Computed values

## Mn2AgK3Cl8 (space group P-3m1, No. 164)
r²SCAN+U+rVV10 results
nearest-neighbour bond length d(Mn–Cl): 2.29 angstrom
nearest-neighbour bond length d(Ag–Cl): 2.67 angstrom
nearest-neighbour bond length d(K–Cl): 2.95 angstrom

## ordered Cs0.25Rb0.75Au (space group R-3m, No. 166)
r2SCAN results
nearest-neighbour bond length d(Rb–Au): 3.52 angstrom
nearest-neighbour bond length d(Cs–Au): 3.61 angstrom

## HfFeIr4Zn2 (space group P4/mmm)
r2SCAN results
nearest-neighbour bond length d(Fe–Ir): 2.61 angstrom
nearest-neighbour bond length d(Ir–Zn): 2.61 angstrom
nearest-neighbour bond length d(Hf–Ir): 2.71 angstrom

## Na3AlB2O6 (space group P-3m1, No. 164)
r2SCAN results
nearest-neighbour bond length d(B–O): 1.37 angstrom
nearest-neighbour bond length d(Al–O): 1.92 angstrom
nearest-neighbour bond length d(Na–O): 2.31 angstrom